According to DFT-r2SCAN, Li on Mg's site in MgO [Fm-3m] (charge -1) (remark: such values missed their lab check, which had only other elements; the frozen core may make Mg's shifts 10 to 20% too large) has an initial-state Mg 2p core-level shift (CLS) in binding energy vs. pristine bulk, mean over 9 atoms 2.9 Å from the defect centre of -0.43 eV and an initial-state Mg 2p core-level shift (CLS) in binding energy vs. pristine bulk, mean over 2 atoms 4.2 Å from the defect centre of -0.45 eV.